When a surface Hf atom (bonded to 7 O; 1.5 Å below the adsorbate-free surface's top heavy atom) beside intact adsorbed SF6 on hydroxylated monoclinic HfO2(-111) surface (2.3 terminal OH/nm², 2.3 bridging OH/nm²) (0.76 nm⁻² coverage) is calculated with PBEsol ΔSCF on r2SCAN+rVV10 geometries (remark: its lab check passed, but had no case like this; less sure for a transition metal in a compound), the XPS chemical shift of Hf 4f7/2 from the substrate component is 0.30 eV.